Simulation summary

| Compound | Space group | System | Functional | Remark | Mean in-plane normal stress in the tension-positive convention [GPa] |
|---|---|---|---|---|---|
| CsSnBrI2 perovskite | P4/mmm, No. 123 | +1.5% biaxial strain in the (001) plane, other dimensions held | rev-vdW-DF2 | - | 0.633 |
| high quartz (silicon dioxide) | - | +3% biaxial strain in the (0001) plane | DFT (PBE) | - | 4.333 |
| γ-TiCu | P4/nmm | +1.5% biaxial strain in the (110) plane | DFT-LDA | doubtful | 4.055 |
| ordered W0.75Mo0.25O3 | Pmm2, No. 25 | -4.5% biaxial strain in the (001) plane, other dimensions held | DFT (PBEsol) | - | -25.82 |
| ordered Ge0.25Si0.75 | Pm, No. 6 | -4.5% biaxial strain in the (001) plane | DFT (PBE) | - | -10.06 |
| Ge2Ga2Te5 | P-3m1, No. 164 | -1.5% biaxial strain in the (0001) plane | rev-vdW-DF2 | - | -1.201 |
| ordered Hf0.75Zr0.25O2 | Amm2, No. 38 | +1.6% biaxial strain in the (100) plane, other dimensions held | DFT (r2SCAN) | - | 6.110 |
| zinc(II) selenide | - | +1% biaxial strain in the (001) plane | DFT (PBE) | doubtful | 0.715 |
| antipolar orthorhombic hafnium dioxide | - | +1.6% biaxial strain in the (100) plane, other dimensions held | DFT (PBEsol) | - | 7.432 |
| TiCoGe | P-62m, No. 189 | +2.4% biaxial strain in the (11-20) plane | DFT (PBE) | doubtful | 6.341 |
| HfSSe | P2/m | +3% biaxial strain in the (100) plane, other dimensions held | PBE+D3(BJ) | - | 4.189 |
| Cu2BiSb | P-6m2, No. 187 | -2% biaxial strain in the (0001) plane | DFT (PBE) | doubtful | -2.661 |
| GaAl2 | P-3m1, No. 164 | -2.4% biaxial strain in the (0001) plane | BLYP | doubtful: the k-mesh, or the interpolation on it, may be too coarse | 0.464 |
| titanium orthosilicate | C2, No. 5 | +1.5% biaxial strain in the (001) plane, other dimensions held | WC | - | 3.475 |
| ordered Ge0.75Si0.25 | Cm, No. 8 | +3% biaxial strain in the (001) plane | DFT (PBEsol) | - | 4.119 |
| BaSrHf2O6 | Fm-3m, No. 225 | -0.8% biaxial strain in the (110) plane | DFT (PBEsol) | - | -2.886 |
| MgCuO2 | P-6m2, No. 187 | -1% biaxial strain in the (0001) plane | DFT (PBEsol) | doubtful | -2.376 |
| Na2CaSnO4 | C2/m | +1.6% biaxial strain in the (010) plane, other dimensions held | DFT-LDA | - | 2.976 |
| ordered Ge0.375Si0.625 | Pmm2, No. 25 | +3% biaxial strain in the (001) plane | DFT (r2SCAN) | - | 4.618 |
| In6AlSb7 | R3 | -3.6% biaxial strain in the (0001) plane | DFT (PBE) | - | -3.356 |